Simulation summary

Li1 Lu1 Ni1 Pb1 (F-43m), +1% isotropic strain within the (001) plane | rev-vdW-DF2 (remark: doubtful: the k-points may have missed a band edge, or a crossing of bands) | computed smallest direct gap 0.824 eV
Al1 O6 Pb2 Ta1 (P4/mmm) | evGW@r²SCAN | computed smallest direct gap 3.239 eV | median energy of the optical transitions 8.155 eV